DFT results

Compound; Space group; Case; Theory; Closest gold–selenium distance, charge state +1 [angstrom]; Au off-site displacement, q = +1 [angstrom]; Closest gold–selenium distance, charge state -1 [angstrom]; Au off-site displacement, q = -1 [angstrom]
MgZn3Se4; P-43m; Au on Zn's site, an ordered alloy; DD-RSH-CAM; 2.50; 0.15; 2.58; 0.01